Computed values

When As on the Al site in InAlP2 (P-4m2) is calculated with DFT-r2SCAN, the distance from the As atom to its nearest neighbour, P (charge -1) is 2.52 Å and the displacement of the As atom from the lattice site (charge -1) is 0.01 Å.